Computed values

compound & symmetry & system & theory & remark & result & measured \\
\hline
amorphous InGaZnO_x (In/Ga/Zn molar ratio 10/1/1) & - & O atom (neighbours In at 2.09 Å (which has 4 O), In at 2.11 Å (6 O), In at 2.14 Å (5 O); 2.74 Å from the defect) at interstitial H (charge -1; as H on metal; nearest metals In at 1.7 Å, In at 2.0 Å, In at 3.1 Å, In at 3.5 Å and Ga at 3.7 Å) & DFT-r2SCAN & not checked against measurements; a learned potential made the glass; usually not the lowest form at this charge; without the cell's charged background, about 0.2 eV higher per unit of positive charge; with the core hole its sign may differ & O 1s binding energy shift in the initial-state approximation, relative to the O mean in the pristine film -0.33 eV; O 1s binding energy shift in the initial-state approximation, relative to the same atom without the defect -0.43 eV & - \\
AlCl3F adsorbed on the Al-terminated Al3Ta(110) surface pre-covered by 8.6 F nm⁻² & - & slab cell with a surface area of 1.4 nm² & RPBE//rev-vdW-DF2 & the same calculation in rev-vdW-DF2 missed its lab check on clean surfaces; the surface itself rearranges; an adsorbed state may be short-lived; it binds differently on the clean surface & change in adsorbate binding energy from the clean surface (positive = weakened, negative = strengthened) 0.39 eV & - \\
hydroxylated monoclinic HfO2(-111), with 2.3 terminal OH and 2.3 bridging OH per nm² & - & Si atom (in C4H11O3Si; bonded to 3 O, and to 2 O of the surface) of the adsorbed product of the step O-Si(OEt)3* + H2O → O-Si(OH)(OEt)2* + EtOH (earlier: Si(OEt)4 binds at O-H and loses OEt as EtOH), coverage 0.76 per nm² & HSE06 ΔSCF on r2SCAN+rVV10 geometries & its lab check passed, but had no case like this; the product may have lower forms & Si 2p3/2 core-level binding energy (CLBE, from the surface's pre-adsorption vacuum level, aligned to one measured peak) 107.30 eV & - \\
wurtzite AlN & P63mc & Mg on Al's site next to a vacancy of N, charge -1, spin 1/2, about Cs symmetry, nucleus: N with 4 Al at 1.88 to 1.90 Å, 1.9 Å from the atom with the most spin & r2SCAN on HSE06 geometries & - & ¹⁴N NQCC -0.06 MHz; atomic spin population (Voronoi partitioning) 0.055 electrons & - \\
(110)-oriented V surface & Im-3m, #229 & slab t = 16.9 Å, (1×1) relaxed, layer spacing at cut d = 2.11 Å & DFT-r2SCAN & r2SCAN probably overstates the clean faces' magnetism & workfunction 4.48 eV & V (Im-3m): work function 4.11 eV (mean of literature values) \\
theta-Al2O3 & - & defect pair of a substitutional nitrogen impurity at the oxygen site and a substitutional silicon impurity at the aluminum site, lowest-energy configuration for each charge state & DFT-HSE06 & the pair may not be bound; not checked against measurements & algebraically smallest eigenvalue of Pij, the elastic dipole tensor, in the +2 charge state with EF at the valence-band edge (positive if the crystal expands) -11.8 eV; intermediate principal value of the elastic dipole tensor (positive = expansive) for charge state +2, Fermi level at the VBM 5.6 eV; largest principal value of the elastic dipole tensor in charge state +2 with the Fermi level at the VBM (positive for lattice expansion) 10.7 eV & - \\
In-Zn-O in the amorphous phase (In:Zn at. ratio 1:1) & - & In atom (neighbours O at 2.07, 2.07, 2.22 and 2.33 Å; H at 1.89 Å; nearest metal Zn at 3.08 Å; 1.89 Å from the defect) at an O vacancy holding two H (charge 0; as two H on metals; the missing O was bonded to 2 In and 2 Zn; nearest metals Zn at 2.0 Å, In at 2.1 Å, Zn at 2.5 Å, In at 2.7 Å and In at 3.4 Å) & LAK on r2SCAN geometries & such values missed their lab check, which had only other elements; a learned potential made the glass; the structure isn't a minimum in HSE06 & quadrupole coupling constant C_Q of ¹¹⁵In -283 MHz; quadrupole asymmetry parameter η 0.72 & - \\
(0001) face of bare cobalt & - & ordered monolayer of the carboxylic acid C12H25NO2 (R-COOH → RCOO* + ½ H2, R = 11-aminoundecyl), 2-molecule cell, 5.44 molecules/nm² & rev-vdW-DF2 & this kind of calculation missed its lab check & height of the monolayer's topmost atom above that of the uncoated surface, excluding hydrogen atoms 16.5 Å & - \\